Calculated properties

Compound	Symmetry	Method	Result
Ni$_3$Ir$_2$Ga$_3$ intermetallic	Cmmm	r²SCAN	E$_{form}$ -0.4 eV atom⁻¹
RbOsTeO6	P312	r2SCAN shifted to the HSE06 gap	refractive index in the long-wavelength limit 2.02; ε$_{inf}$ 4.08; n(589 nm) 2.35; optical birefringence (λ → ∞) 0.381; optical anisotropy Δn (589 nm) 0.783; E$_{onset}$ (direct absorption, α = 1/μm) 2.11 eV
ScTa5Ru6	Cmmm	r²SCAN	D(E$_F$) with spin-orbit interaction 0.82 per eV per atom; atomization energy per atom with SOC 6.98 eV atom⁻¹
Cs2SnIBr3	I4mm	r2SCAN+rVV10 shifted to the HSE06 gap	n$_{⊥c}$ (λ = 589 nm) 2.22; n$_c$(589 nm) 2.09
W$_3$MnIr$_4$ intermetallic	I4/mmm	r2SCAN + SOC	MAE per unit volume 1.04 MJ/m³; MAE 0.75 meV per magnetic atom
V$_5$P$_3$N	P6$_3$/mcm	r²SCAN	nearest-neighbour bond length d(V–N) 2.02 angstrom; nearest-neighbour bond length d(V–P) 2.40 angstrom
rutile HfO$_2$	P4$_2$/mnm	r²SCAN	average Bader volume of Hf 10.0 Å³; average Bader volume of O 13.8 Å³
C$_{10}$H$_{14}$F$_6$N$_2$O$_4$V$_2$	P-1	r2SCAN+rVV10 shifted to the HSE06 gap	refractive index in the long-wavelength limit 1.70; ε$_{inf}$ 2.89; n(589 nm) 1.74; optical birefringence (λ → ∞) 0.303; optical anisotropy Δn (589 nm) 0.319; E$_{onset}$ (direct absorption, α = 1/μm) 2.56 eV
MnPtGe (manganese platinum germanide)	Pnma	r²SCAN	abs(C$_Q$) for Ge 28.1 MHz; highest ν$_{NQR}$(Ge) 4.36 MHz
Li$_2$SrOsCl$_8$ (lithium strontium osmium chloride)	P-1	r2SCAN+rVV10 shifted to the HSE06 gap	refractive index in the long-wavelength limit 1.91; ε$_{inf}$ 3.64; n(589 nm) 1.99; optical birefringence (λ → ∞) 0.133; optical anisotropy Δn (589 nm) 0.245; E$_{onset}$ (direct absorption, α = 1/μm) 2.04 eV
Hf$_3$Co$_2$Pd intermetallic	P4/mmm	r²SCAN	principal EFG component V$_{zz}$ at the Co site -0.67 ×10²¹ V/m²; η$_Q$(Co) 0.00; abs(C$_Q$) for Co 6.85 MHz; highest ν$_{NQR}$(Co) 1.47 MHz; principal EFG component V$_{zz}$ at the Pd site -3.76 ×10²¹ V/m²; η$_Q$(Pd) 0.00
TiNiFrOF$_5$	Imma	r2SCAN+U	electron effective mass for density of states calculations 6.8 m_0; conduction band effective density of states N$_c$ at room temperature 4.5e+20 cm⁻³; separation between the lowest conduction band and the next one of the same spin 0.00 eV; hole effective mass m$_p$* 5.1 m_0; hole DOS mass m$_{dh}$ 7.0 m_0; N$_v$ at room temperature 4.6e+20 cm⁻³